Calculated properties

platinum at the [1$\bar{1}$0] tilt Σ3 (111) symmetric coincidence-site-lattice grain boundary in BCC Mo, one solute per 0.69 nm² of boundary area
functional: r²SCAN
remark: this method missed its lab check
segregation energy at the most stable site, relative to a substitutional site in bulk Mo (negative = favorable segregation): -1.47 eV